DFT results

[LAK] PtScLaSi2 [#119]: density of states within about 0.2 eV of the Fermi level = 0.268 states/eV per atom
[r2SCAN meta-GGA] B2 VRu [Pm-3m], -2% biaxial strain in the (111) plane: density of states within about 0.2 eV of the Fermi level = 1.488 states/eV per atom, mean Fermi velocity = 3.245 10⁵ m/s, energy relative to the unstrained cell = 13.87 meV/atom, mean in-plane stress, positive in tension = -8.675 GPa
[r2SCAN meta-GGA] La2Rh3Ge [R-3m], -1.5% biaxial strain in the (0001) plane: density of states within about 0.2 eV of the Fermi level = 0.490 states/eV per atom, energy relative to the unstrained cell = 5.335 meV/atom, mean in-plane stress, positive in tension = -3.047 GPa
[rev-vdW-DF2] CuCo3NbTa [#160]: density of states within about 0.2 eV of the Fermi level = 1.235 states/eV per atom
[LDA (VWN)] InTi3 [#139], uniaxial [001] strain of +1%: density of states within about 0.2 eV of the Fermi level = 1.013 states/eV per atom, mean Fermi velocity = 2.343 10⁵ m/s
[SCAN] AlGaNiPd [#99]: density of states within about 0.2 eV of the Fermi level = 0.347 states/eV per atom, mean Fermi velocity = 8.003 10⁵ m/s
[r2SCAN meta-GGA] ZrFe4Pd [F-43m]: density of states within about 0.2 eV of the Fermi level = 0.753 states/eV per atom, spin polarisation near the Fermi level = -66.76 %, largest spin moment on one atom = 2.667 μB
[HSE06 hybrid DFT] GaAlAsBi [#156], using the GaAlAsSb cell parameters: density of states within about 0.2 eV of the Fermi level = 0.027 states/eV per atom
[DFT-LDA] vanadium ditelluride (VTe2) [#160]: density of states within about 0.2 eV of the Fermi level = 0.905 states/eV per atom, mean Fermi velocity = 2.180 10⁵ m/s, spin polarisation near the Fermi level = -12.65 %, largest spin moment on one atom = 0.438 μB
[SG4] Pd7Sr [#225]: density of states within about 0.2 eV of the Fermi level = 1.404 states/eV per atom, shear modulus (Hill average) = 47.11 GPa, Young's modulus (Hill average) = 127.8 GPa, elastic constant C11 = 183.4 GPa, elastic constant C12 = 130.1 GPa, elastic constant C44 = 68.90 GPa
[WC] BaLa [P-3m1]: density of states within about 0.2 eV of the Fermi level = 1.726 states/eV per atom
[rev-vdW-DF2] TaTiSi [P-62m], on the lattice of ZrTiSi: density of states within about 0.2 eV of the Fermi level = 0.962 states/eV per atom
[HSE06 hybrid DFT] SnAgCa2 [#225]: density of states within about 0.2 eV of the Fermi level = 0.358 states/eV per atom, mean Fermi velocity = 6.699 10⁵ m/s
[HSE06 hybrid DFT] VPbO2 [R-3m], +2% uniaxial strain along [1-100]: density of states within about 0.2 eV of the Fermi level = 0.099 states/eV per atom, spin polarisation near the Fermi level = 24.37 %, largest spin moment on one atom = 1.681 μB, uniaxial stress, positive in tension = -1.231 GPa
[SCAN] Ga2Sc6C [#225] (remark: doubtful: the average over energy may be far from the value at the Fermi level itself, and can even change the other way): density of states within about 0.2 eV of the Fermi level = 0.845 states/eV per atom
[mBEEF] Sc2Ag3 [I4/mmm], at 7.5 GPa: density of states within about 0.2 eV of the Fermi level = 0.560 states/eV per atom
[optB88-vdW] WV4Hf [#216]: density of states within about 0.2 eV of the Fermi level = 1.536 states/eV per atom
[TASK] Ga3AlAs3N [R3m]: density of states within about 0.2 eV of the Fermi level = 0.043 states/eV per atom
[rSCAN] diniobium carbide (Nb2C) [#164], -3.6% strain along [0001], no Poisson relaxation: density of states within about 0.2 eV of the Fermi level = 0.432 states/eV per atom, mean Fermi velocity = 3.383 10⁵ m/s, energy relative to the unstrained cell = 27.55 meV/atom, uniaxial stress, positive in tension = -17.59 GPa
[DFT-LDA] B19 TiPd [Pmma], +2.4% biaxial strain in the (100) plane, other dimensions held: density of states within about 0.2 eV of the Fermi level = 1.194 states/eV per atom, mean Fermi velocity = 2.847 10⁵ m/s, energy relative to the unstrained cell = 19.64 meV/atom, mean in-plane stress, positive in tension = 8.484 GPa
[HSE06 hybrid DFT] nickel germanide (NiGe) [#198] (remark: doubtful: the average over energy may be far from the value at the Fermi level itself, and can even change the other way): density of states within about 0.2 eV of the Fermi level = 0.226 states/eV per atom
[mBEEF] InCaGe [#12], using the SrInGe cell parameters: density of states within about 0.2 eV of the Fermi level = 0.271 states/eV per atom
[DFT-LDA] Pd2B [Pnnm], -1.2% biaxial strain in the (100) plane: density of states within about 0.2 eV of the Fermi level = 0.274 states/eV per atom
[mTASK] SnNi2Ba2SbGe4 [#38]: density of states within about 0.2 eV of the Fermi level = 0.323 states/eV per atom
[r²SCAN+D3(BJ)-ATM] TaZr3C2N2 [#166], biaxial ε_∥ = +3%, (0001) plane: density of states within about 0.2 eV of the Fermi level = 0.298 states/eV per atom, energy relative to the unstrained cell = 34.13 meV/atom, mean in-plane stress, positive in tension = 14.76 GPa
[DFT-LDA] SnGe3C2 [#8], under 2 GPa pressure: density of states within about 0.2 eV of the Fermi level = 0.245 states/eV per atom
[mBEEF] CoPtSi2 [#4]: density of states within about 0.2 eV of the Fermi level = 0.368 states/eV per atom
[HSE06 hybrid DFT] AlGa2As3 [#164], using the In2AlAs3 cell parameters: density of states within about 0.2 eV of the Fermi level = 0.496 states/eV per atom
[DFT (PBEsol)] InPb3O [#221]: density of states within about 0.2 eV of the Fermi level = 0.331 states/eV per atom
[DFT (PBEsol)] hafnium monoboride (HfB) [#63]: density of states within about 0.2 eV of the Fermi level = 0.556 states/eV per atom, mean Fermi velocity = 4.126 10⁵ m/s, Drude plasma energy (mean over directions) = 4.940 eV, resistivity times mean free path, ρλ (mean over directions) = 10.82 10⁻¹⁶ Ω m²
[r2SCAN meta-GGA] rock salt aluminum phosphide: density of states within about 0.2 eV of the Fermi level = 0.285 states/eV per atom, mean Fermi velocity = 6.424 10⁵ m/s, energy relative to the zinc blende structure = 368.6 meV/atom
[TPSS] Mo3Nb2Ta [#123]: density of states within about 0.2 eV of the Fermi level = 0.608 states/eV per atom